Calculated properties

[WC] tungsten vanadium nitride WVN2 (#164), (10-10) facet, 7.3-Å-thick slab: theoretical bandgap energy = 0.00 eV